Computed values

formula; space group; method; result
CuMnCl5; #15; r²SCAN+U+rVV10; "quadrupole coupling size (Mn) 34.5 MHz; highest NQR line (Mn) 10.3 MHz"
ordered KI0.5Br0.5; #166; r²SCAN+rVV10; "quadrupole coupling size (I) 54.8 MHz; highest NQR line (I) 16.4 MHz; field gradient Vzz (Br) -1.76 ×10²¹ V/m²; field gradient's asymmetry (Br) 0.00; quadrupole coupling size (Br) 13.2 MHz; highest NQR line (Br) 6.59 MHz"